First-principles data

- TaIr4Al5 (space group P4/mmm, #123), Ga_{Al} (site 2 of 3), substituted fraction x = 1/20: DFT-LDA density of states within about 0.4 eV of the Fermi energy 0.280 states/eV per atom
- HfVS4 (space group P-3m1, #164), Bi_{Hf}, substituted fraction x = 1/6: rVV10 density of states within about 0.4 eV of the Fermi energy 0.519 states/eV per atom, near-E_F spin polarization 68.81 %, total magnetization of the cell 6.077 μB, largest local spin magnetic moment μ_spin 1.161 μB